Calculated properties

SiH2I2 adsorbed on Ni/Si-terminated NiSi(111) precovered with 0.6 iPr-dad per nm², 1.54 nm² cell, iPr-dad: 1,4-diisopropyl-1,4-diazabutadiene
functional: rev-vdW-DF2
remark: an adsorbed state may be short-lived
shortest interfacial I–Si bond, adsorbate I to surface Si: 2.65 angstrom
shortest Si_ads–Si_surf distance: 2.38 angstrom
longest iodine-silicon bond length in the adsorbate: 2.88 angstrom
longest silicon-hydrogen bond length in the adsorbate: 1.50 angstrom